Calculated properties

Calculations on orthorhombic ZnFeO$_2$ (Fdd2) with HSE06 yield a mean altermagnetic splitting in HSE06 of 0.008 eV. Calculations on monoclinic AlOsO$_4$ (P2$_1$/c) with a test of r²SCAN's magnetic order (no splitting calculated) (remark: not an altermagnet) yield a mean altermagnetic splitting in HSE06 of 0.000 eV. Calculations on tetragonal Ni$_2$PdF$_6$ (P4$_2$/mnm) with HSE06 yield a mean altermagnetic splitting in HSE06 of 0.033 eV. With a test of r²SCAN's magnetic order (no splitting calculated), we obtain for monoclinic BaMnRuH$_6$ (Cc) (remark: not an altermagnet) a mean altermagnetic splitting in HSE06 of 0.000 eV.